First-principles data

Task: estimate the r2SCAN+rVV10 result for the point defect Ir$_{Co}$ (next to 3 Ga and 6 Zr) in Ga$_{4}$Co$_{2}$Zr$_{3}$ in P$\bar{6}$ (1 in 6).
Answer: substitutional energy -1.1 eV

Q: What does PET-OMat-S (machine-learned potential) give for Al substituting for Ag in PtAg3 in Pm-3m (1 in 24)?
A: The substitutional energy is -1.6 eV.